Computed values

When La₂CoIn₈ in P4/mmm is calculated with r2SCAN+rVV10 (remark: doubtful: it includes the strain energy of another functional's geometry), the formation energy per atom is -0.44 eV/atom.
When Na₂CdGeO₄ in I-4 is calculated with PBEsol, the formation energy per atom is -1.65 eV/atom.
When Tl2MgFCl3 in Immm is calculated with PBEsol, the formation energy per atom is -1.70 eV/atom.
When Mo₂TiVSe₈ in Pmm2 is calculated with HSE06+D3(BJ), the formation energy per atom is -0.81 eV/atom.
We ran MACE-MPA-0+D3(BJ) (machine-learned potential) on In₂Si₄O₁₁ in P-1 and found that its formation energy per atom is -2.43 eV/atom.
When CoIrAl2Cu2 in C2/m is calculated with PBEsol (remark: doubtful: the cells may differ in a second way, such as a distortion that only some of them made, so their differences needn't come from the stated change), the formation energy per atom is -0.26 eV/atom.
We ran PBEsol on Ga₂Al₄N₃P₃ in P3m1 and found that its formation energy per atom is -0.59 eV/atom.
When Ca2In in P-62m is calculated with PET-OMAD-S (machine-learned potential), the formation energy per atom is -0.38 eV/atom.
We ran r2SCAN on AgBiTe₂ in R-3m (initially R-3m) and found that its formation energy per atom is -0.18 eV/atom.
When InAl₄N₂As₃ in R3m is calculated with revTPSS (remark: doubtful: it includes the strain energy of another functional's geometry), the formation energy per atom is -0.25 eV/atom.
We ran HSE06 on Mo₃Al₄ in I4/mmm and found that its formation energy per atom is -0.19 eV/atom.
When Cs₂CAs₂ in I4/mmm is calculated with PET-MAD-S 1.6 (machine-learned potential), the formation energy per atom is -0.01 eV/atom.
When Sr₂FeO₃H in Immm is calculated with PBEsol (remark: doubtful), the formation energy per atom is -1.99 eV/atom.
When Ca₂NiO₃Br in P4/nmm is calculated with r2SCAN+D3(BJ), the formation energy per atom is -2.34 eV/atom.
When Pd₅Al₃ in Cmmm is calculated with HSE06 (remark: doubtful: it includes the strain energy of another functional's geometry), the formation energy per atom is -1.01 eV/atom.
We ran MACE-MPA-0 (machine-learned potential) on Zr₅MoCu₂ in I4/mmm and found that its formation energy per atom is -0.04 eV/atom.